Simulation summary

| Compound | Space group | System | measured | Method | Remark | Result |
|---|---|---|---|---|---|---|
| In₂Al₂As₃P | Fmm2 | neutral P-on-Al antisite, supercell of 40 atoms | - | PBE | - | average nearest-neighbor outward relaxation at the defect site 0.037 Å; largest atomic shift in the host crystal 0.143 Å |
| anti-CdI2-type Ta₂C | - | neutral vacant C site, C-rich limit, 27-atom supercell | - | optB88-vdW | doubtful: it includes the strain energy of another functional's geometry | formation energy 3.0 eV |
| Ga₃AlAs₃N | Pm | - | - | PBEsol | - | average nearest-neighbor distance around N (CN = 4) 2.060 Å; average nearest-neighbor distance around As (CN = 4) 2.433 Å |
| SiGe | Cm | neutral Ge-on-Si antisite (next to 3 Ge and 1 Si), under -2% of biaxial strain in the (11-20) plane ({110} on the underlying cubic axes), 32-atom cell, Ge-rich | - | WC | doubtful: it includes the strain energy of another functional's geometry | formation energy 0.1 eV |
| SnSb₂Te₄ | R3̄m | isolated sheet, 2 ML | - | LDA | - | IP 4.9 eV |
| anti-CdCl2-type Cs2O | R-3m | (11-20) surface, 6.2 Å film | Cs2O (R-3m): electron affinity = 0.6 eV (n-type) | TPSS | - | E_vac − E_CBM 1.2 eV |
| Lu₂Si₂O₇ | C2/m | (110) surface, 5.3 Å thin film | - | HSE06 | - | E_vac − E_CBM 2.4 eV |
| Nb₂W₂SSe₇ | P3m1 | neutral vacant Nb site (site 1 of 2), supercell of 48 atoms | - | r²SCAN | - | electronic density of states near the Fermi level (within about 0.4 eV) 0.299 states/eV per atom |